DFT results

- gas-phase reaction Ta(CF3)F4 → TaF4 + CF3: a collision-limit estimate on r²SCAN-D4//PBE0-D3(BJ) (remark: not checked against measurements) upper-limit estimate of log10(k_∞ / s⁻¹) at T = 200 °C -8.5, upper-limit estimate of log10(k_∞ / s⁻¹) at T = 300 °C -3.7, upper-limit estimate of log10(k_∞ / s⁻¹) at T = 400 °C -0.4
- gas-phase reaction [Li(OEt)]2 → 2 Li(OEt): a collision-limit estimate on ωB97M-V//PBE0-D3(BJ) (remark: not checked against measurements) upper-limit estimate of log10(k_∞ / s⁻¹) at T = 200 °C -7.5, upper-limit estimate of log10(k_∞ / s⁻¹) at T = 300 °C -2.8, upper-limit estimate of log10(k_∞ / s⁻¹) at T = 400 °C 0.4
- the gas-phase reaction Ir(EtCp)(chd) → Ir(EtCp) + chd, chd: 1,3-cyclohexadiene: a collision-limit estimate on ωB97M-V//PBE0-D3(BJ) (remark: not checked against measurements) upper-limit estimate of log10(k_∞ / s⁻¹) at T = 200 °C -28.4, upper-limit estimate of log10(k_∞ / s⁻¹) at T = 300 °C -19.7, upper-limit estimate of log10(k_∞ / s⁻¹) at T = 400 °C -13.6
- gas-phase reaction W(CO)5(NH3) → W(CO)5 + NH3: a collision-limit estimate on PBE0-D3(BJ) (remark: not checked against measurements) upper-limit estimate of log10(k_∞ / s⁻¹) at T = 200 °C 2.3, upper-limit estimate of log10(k_∞ / s⁻¹) at T = 300 °C 5.0, upper-limit estimate of log10(k_∞ / s⁻¹) at T = 400 °C 6.8
- gas-phase reaction TeH(iPr) → TeH + iPr: a collision-limit estimate on CCSD(T)//PBE0-D3(BJ) (remark: not checked against measurements; spin-orbit coupling is treated only roughly) upper-limit estimate of log10(k_∞ / s⁻¹) at T = 200 °C -5.3, upper-limit estimate of log10(k_∞ / s⁻¹) at T = 300 °C -1.3, upper-limit estimate of log10(k_∞ / s⁻¹) at T = 400 °C 1.5
- gas-phase reaction [Ga(OEt)]2 → 2 Ga(OEt): a collision-limit estimate on r²SCAN-D4//PBE0-D3(BJ) (remark: not checked against measurements) upper-limit estimate of log10(k_∞ / s⁻¹) at T = 200 °C 5.1, upper-limit estimate of log10(k_∞ / s⁻¹) at T = 300 °C 7.5, upper-limit estimate of log10(k_∞ / s⁻¹) at T = 400 °C 9.2
- gas-phase reaction Ru(OAc)3 → Ru(OAc)2 + OAc: a collision-limit estimate on PBE0-D3(BJ) (remark: not checked against measurements) upper-limit estimate of log10(k_∞ / s⁻¹) at T = 200 °C -13.8, upper-limit estimate of log10(k_∞ / s⁻¹) at T = 300 °C -7.9, upper-limit estimate of log10(k_∞ / s⁻¹) at T = 400 °C -3.8
- gas-phase reaction HfF(OMe)3 → Hf(OMe)3 + F: a collision-limit estimate on CCSD(T)//PBE0-D3(BJ) (remark: not checked against measurements) upper-limit estimate of log10(k_∞ / s⁻¹) at T = 200 °C -54.7, upper-limit estimate of log10(k_∞ / s⁻¹) at T = 300 °C -41.8, upper-limit estimate of log10(k_∞ / s⁻¹) at T = 400 °C -32.7
- gas-phase reaction Hf(MeCp)(NEt2)3 → Hf(MeCp)(NEt2)2 + NEt2: a collision-limit estimate on r²SCAN-D4//PBE0-D3(BJ) (remark: not checked against measurements) upper-limit estimate of log10(k_∞ / s⁻¹) at T = 200 °C -16.1, upper-limit estimate of log10(k_∞ / s⁻¹) at T = 300 °C -9.6, upper-limit estimate of log10(k_∞ / s⁻¹) at T = 400 °C -5.1
- gas-phase reaction Cu(OMe) → Cu + OMe: a collision-limit estimate on r²SCAN-D4//PBE0-D3(BJ) (remark: not checked against measurements) upper-limit estimate of log10(k_∞ / s⁻¹) at T = 200 °C -10.9, upper-limit estimate of log10(k_∞ / s⁻¹) at T = 300 °C -6.2, upper-limit estimate of log10(k_∞ / s⁻¹) at T = 400 °C -2.9
- the gas-phase reaction Ni(OAc)2 → Ni(OAc) + OAc: a collision-limit estimate on PBE0-D3(BJ) (remark: not checked against measurements; a ground state's spin is unsure) upper-limit estimate of log10(k_∞ / s⁻¹) at T = 200 °C -24.5, upper-limit estimate of log10(k_∞ / s⁻¹) at T = 300 °C -16.8, upper-limit estimate of log10(k_∞ / s⁻¹) at T = 400 °C -11.4
- gas-phase reaction MoO2Cl2 → MoO2Cl + Cl: a collision-limit estimate on r²SCAN-D4//PBE0-D3(BJ) (remark: not checked against measurements) upper-limit estimate of log10(k_∞ / s⁻¹) at T = 200 °C -29.7, upper-limit estimate of log10(k_∞ / s⁻¹) at T = 300 °C -21.5, upper-limit estimate of log10(k_∞ / s⁻¹) at T = 400 °C -15.7
- gas-phase reaction Al(SH)3 → Al(SH)2 + SH: a collision-limit estimate on ωB97M(2)//PBE0-D3(BJ) (remark: not checked against measurements) upper-limit estimate of log10(k_∞ / s⁻¹) at T = 200 °C -25.1, upper-limit estimate of log10(k_∞ / s⁻¹) at T = 300 °C -17.6, upper-limit estimate of log10(k_∞ / s⁻¹) at T = 400 °C -12.4
- gas-phase reaction AsH2Me → AsH2 + Me: a collision-limit estimate on r²SCAN-D4//PBE0-D3(BJ) (remark: not checked against measurements) upper-limit estimate of log10(k_∞ / s⁻¹) at T = 200 °C -9.0, upper-limit estimate of log10(k_∞ / s⁻¹) at T = 300 °C -4.3, upper-limit estimate of log10(k_∞ / s⁻¹) at T = 400 °C -1.1
- gas-phase reaction InF3(PH3) → InF3 + PH3: a collision-limit estimate on PBE0-D3(BJ) (remark: not checked against measurements) upper-limit estimate of log10(k_∞ / s⁻¹) at T = 200 °C 7.3, upper-limit estimate of log10(k_∞ / s⁻¹) at T = 300 °C 8.9, upper-limit estimate of log10(k_∞ / s⁻¹) at T = 400 °C 10.1
- gas-phase reaction Zr(NHMe)(OMe)3 → Zr(OMe)3 + NHMe: a collision-limit estimate on PBE0-D3(BJ) (remark: not checked against measurements) upper-limit estimate of log10(k_∞ / s⁻¹) at T = 200 °C -20.5, upper-limit estimate of log10(k_∞ / s⁻¹) at T = 300 °C -13.5, upper-limit estimate of log10(k_∞ / s⁻¹) at T = 400 °C -8.6
- gas-phase reaction CH3 → CH2 + H: a collision-limit estimate on ωB97M-V//PBE0-D3(BJ) (remark: not checked against measurements) upper-limit estimate of log10(k_∞ / s⁻¹) at T = 200 °C -34.4, upper-limit estimate of log10(k_∞ / s⁻¹) at T = 300 °C -25.4, upper-limit estimate of log10(k_∞ / s⁻¹) at T = 400 °C -19.1
- the gas-phase reaction PtF6 → PtF5 + F: a collision-limit estimate on PBE0-D3(BJ) (remark: not checked against measurements; the functionals disagree widely; spin-orbit coupling is treated only roughly) upper-limit estimate of log10(k_∞ / s⁻¹) at T = 200 °C -4.4, upper-limit estimate of log10(k_∞ / s⁻¹) at T = 300 °C -0.4, upper-limit estimate of log10(k_∞ / s⁻¹) at T = 400 °C 2.3
- gas-phase reaction GeF → Ge + F: a collision-limit estimate on ωB97M(2)//PBE0-D3(BJ) (remark: not checked against measurements) upper-limit estimate of log10(k_∞ / s⁻¹) at T = 200 °C -41.0, upper-limit estimate of log10(k_∞ / s⁻¹) at T = 300 °C -31.2, upper-limit estimate of log10(k_∞ / s⁻¹) at T = 400 °C -24.3
- gas-phase reaction AlMe3(PMe3) → AlMe3 + PMe3: a collision-limit estimate on r²SCAN-D4//PBE0-D3(BJ) (remark: not checked against measurements) upper-limit estimate of log10(k_∞ / s⁻¹) at T = 200 °C 7.8, upper-limit estimate of log10(k_∞ / s⁻¹) at T = 300 °C 9.5, upper-limit estimate of log10(k_∞ / s⁻¹) at T = 400 °C 10.7
- gas-phase reaction LaCp2(SiH3) → LaCp2 + SiH3: a collision-limit estimate on CCSD(T)//PBE0-D3(BJ) (remark: not checked against measurements; a large T1 diagnostic) upper-limit estimate of log10(k_∞ / s⁻¹) at T = 200 °C -11.8, upper-limit estimate of log10(k_∞ / s⁻¹) at T = 300 °C -6.8, upper-limit estimate of log10(k_∞ / s⁻¹) at T = 400 °C -3.2
- the gas-phase reaction GaH2I → GaH2 + I: a collision-limit estimate on ωB97M(2)//PBE0-D3(BJ) (remark: not checked against measurements) upper-limit estimate of log10(k_∞ / s⁻¹) at T = 200 °C -19.3, upper-limit estimate of log10(k_∞ / s⁻¹) at T = 300 °C -13.2, upper-limit estimate of log10(k_∞ / s⁻¹) at T = 400 °C -8.9
- gas-phase reaction TiCl3(Me-amd) → TiCl2(Me-amd) + Cl, Me-amd: N,N'-dimethylacetamidinato: a collision-limit estimate on PBE0-D3(BJ) (remark: not checked against measurements) upper-limit estimate of log10(k_∞ / s⁻¹) at T = 200 °C -18.9, upper-limit estimate of log10(k_∞ / s⁻¹) at T = 300 °C -12.7, upper-limit estimate of log10(k_∞ / s⁻¹) at T = 400 °C -8.3
- gas-phase reaction In(SiMe3)Cl2 → InCl2 + SiMe3: a collision-limit estimate on ωB97M-V//PBE0-D3(BJ) (remark: not checked against measurements) upper-limit estimate of log10(k_∞ / s⁻¹) at T = 200 °C -12.9, upper-limit estimate of log10(k_∞ / s⁻¹) at T = 300 °C -7.5, upper-limit estimate of log10(k_∞ / s⁻¹) at T = 400 °C -3.7